Computed values

| compound | symmetry | theory | result |
|---|---|---|---|
| Y2Co3 | Immm, #71 | DFT-r2SCAN | elastic constant (C44) 20.0 GPa; elastic constant (C55) 34.2 GPa; elastic constant (C66) 47.3 GPa |
| Hf2Ni7 | C2/m, #12 | DFT-r2SCAN | elastic constant (C46) 14.7 GPa |
| BiNiPtO6 | P42nm, #102 | r2SCAN+U | elastic constant (C11) 203 GPa; elastic constant (C12) 171 GPa; elastic constant (C13) 131 GPa; elastic constant (C33) 371 GPa; elastic constant (C44) 73.9 GPa; elastic constant (C66) 157 GPa |
| Ga2SnO4 | Ama2, #40 | DFT-r2SCAN | elastic constant (C44) 6.0 GPa; elastic constant (C55) 37.8 GPa; elastic constant (C66) 27.7 GPa |
| Sr2Au2Bi3 | C2/m, #12 | r2SCAN+rVV10 | elastic constant (C11) 79.6 GPa; elastic constant (C12) 41.8 GPa; elastic constant (C13) 40.5 GPa; elastic constant (C22) 73.7 GPa; elastic constant (C23) 42.8 GPa; elastic constant (C33) 94.0 GPa |
| Ba8AuO2 | C2/m, #12 | r2SCAN+rVV10 | elastic constant (C11) 15.5 GPa; elastic constant (C12) 10.8 GPa; elastic constant (C13) 6.7 GPa; elastic constant (C22) 14.6 GPa; elastic constant (C23) 5.3 GPa; elastic constant (C33) 15.6 GPa |
| Mg2Al2Se3S2 | P-3m1, #164 | r2SCAN+rVV10 | elastic constant (C11) 109 GPa; elastic constant (C12) 35.6 GPa; elastic constant (C13) 14.5 GPa; elastic constant (C33) 54.7 GPa; elastic constant (C44) 13.3 GPa; elastic constant (C14) 1.3 GPa |
| Ba2ZnBiAs | Cmc21 | r2SCAN+rVV10 | elastic constant (C11) 68.0 GPa; elastic constant (C12) 27.2 GPa; elastic constant (C13) 28.2 GPa; elastic constant (C22) 49.2 GPa; elastic constant (C23) 24.5 GPa; elastic constant (C33) 58.8 GPa |
| Sc2RhGa | P4/mmm, #123 | DFT-r2SCAN | elastic constant (C11) 147 GPa; elastic constant (C12) 103 GPa; elastic constant (C13) 89.7 GPa; elastic constant (C33) 137 GPa; elastic constant (C44) 62.6 GPa; elastic constant (C66) 61.1 GPa |
| lithium holmium tetraphosphate (LiHoP4O12) | C2/c, #15 | DFT-r2SCAN | elastic constant (C44) 36.1 GPa; elastic constant (C55) 41.3 GPa; elastic constant (C66) 25.4 GPa; elastic constant (C15) 11.8 GPa; elastic constant (C25) 6.0 GPa; elastic constant (C35) 14.4 GPa |
| Mg2Zr | I4/mmm, #139 | DFT-r2SCAN | elastic constant (C11) 115 GPa; elastic constant (C12) 24.2 GPa; elastic constant (C13) 42.1 GPa; elastic constant (C33) 74.6 GPa; elastic constant (C44) 66.6 GPa; elastic constant (C66) 26.6 GPa |
| ZrNb2C2 | Immm, #71 | DFT-r2SCAN | elastic constant (C11) 424 GPa; elastic constant (C12) 84.1 GPa; elastic constant (C13) 109 GPa; elastic constant (C22) 543 GPa; elastic constant (C23) 97.1 GPa; elastic constant (C33) 320 GPa |
| AgB2O4 | I-42d, #122 | DFT-r2SCAN | elastic constant (C11) 350 GPa; elastic constant (C12) 90.4 GPa; elastic constant (C13) 97.3 GPa; elastic constant (C33) 273 GPa; elastic constant (C44) 86.4 GPa; elastic constant (C66) 69.0 GPa |
| Mg2VO3(PO4) | Cm, #8 | DFT-r2SCAN | elastic constant (C44) 82.3 GPa; elastic constant (C55) 56.7 GPa; elastic constant (C66) 46.0 GPa; elastic constant (C15) 18.7 GPa; elastic constant (C25) 12.3 GPa; elastic constant (C35) 4.7 GPa |
| Ba5In4Te4S7 | Imm2, #44 | r2SCAN+rVV10 | elastic constant (C44) 9.3 GPa; elastic constant (C55) 18.9 GPa; elastic constant (C66) 24.3 GPa |
| EuPdGa3 | Cmcm, #63 | DFT-r2SCAN | elastic constant (C11) 133 GPa; elastic constant (C12) 58.0 GPa; elastic constant (C13) 61.5 GPa; elastic constant (C22) 144 GPa; elastic constant (C23) 51.3 GPa; elastic constant (C33) 126 GPa |
| SrFe2(SO3)4 | P2/m, #10 | r2SCAN+U | elastic constant (C11) 80.5 GPa; elastic constant (C12) 32.1 GPa; elastic constant (C13) 27.5 GPa; elastic constant (C22) 184 GPa; elastic constant (C23) 34.9 GPa; elastic constant (C33) 82.7 GPa |
| V7O13 | P1, #1 | r2SCAN+U | elastic constant (C24) -0.3 GPa; elastic constant (C25) -10.9 GPa; elastic constant (C26) -16.9 GPa; elastic constant (C34) -6.0 GPa; elastic constant (C35) 0.3 GPa; elastic constant (C36) 2.8 GPa |
| LaMgInSn | Pmmm, #47 | DFT-r2SCAN | elastic constant (C11) 107 GPa; elastic constant (C12) 41.5 GPa; elastic constant (C13) 32.6 GPa; elastic constant (C22) 89.9 GPa; elastic constant (C23) 26.3 GPa; elastic constant (C33) 81.3 GPa |
| terbium manganite (TbMnO3) | Pnma, #62 | r2SCAN+U | elastic constant (C44) 86.1 GPa; elastic constant (C55) 81.4 GPa; elastic constant (C66) 101 GPa |
| Ca3La3Au4 | Amm2, #38 | DFT-r2SCAN | elastic constant (C11) 68.4 GPa; elastic constant (C12) 49.6 GPa; elastic constant (C13) 40.7 GPa; elastic constant (C22) 71.0 GPa; elastic constant (C23) 40.1 GPa; elastic constant (C33) 67.4 GPa |
| Sc4Co2Sn5 | P2/m | DFT-r2SCAN | elastic constant (C11) 142 GPa; elastic constant (C12) 40.8 GPa; elastic constant (C13) 50.1 GPa; elastic constant (C22) 125 GPa; elastic constant (C23) 52.0 GPa; elastic constant (C33) 151 GPa |
| RuOsP4 | P2/m, #10 | DFT-r2SCAN | elastic constant (C44) 111 GPa; elastic constant (C55) 187 GPa; elastic constant (C66) 207 GPa; elastic constant (C15) 0.1 GPa; elastic constant (C25) -0.9 GPa; elastic constant (C35) 3.2 GPa |
| silver hexafluorosilicate (Ag2SiF6) | C2/m, #12 | DFT-r2SCAN | elastic constant (C46) -1.3 GPa |